Simulation summary

When hexagonal PrPdHg [P-62m, hexagonal] is calculated with DFT (r2SCAN), the density is 10.70 g/cm³, the energy above competing phases is -35 meV/atom and the states at Fermi level is 0.67 per eV per atom.
We ran r²SCAN+rVV10 on monoclinic CsAuSiS3 [C2/m, monoclinic] and found that its density is 4.48 g/cm³, its energy above competing phases is -8 meV/atom and its cohesive energy is 4.01 eV/atom.